Calculations on AlNbO₄ (aluminum niobate) (C2/m) with r2SCAN shifted to the HSE06 gap yield a refractive index at long wavelengths of 1.97, an electronic permittivity of 3.89, a refractive index at 589 nm of 2.01, a birefringence at long wavelengths of 0.086, a birefringence at 589 nm of 0.090 and a Abbe number of 34. Calculations on PuTl₃K₂O₆ (C2/m) with r2SCAN shifted to the HSE06 gap yield a refractive index at long wavelengths of 2.30, an electronic permittivity of 5.27, a refractive index at 589 nm of 2.48, a birefringence at long wavelengths of 0.071, a birefringence at 589 nm of 0.093 and an onset of direct absorption at 1 per μm of 2.52 eV.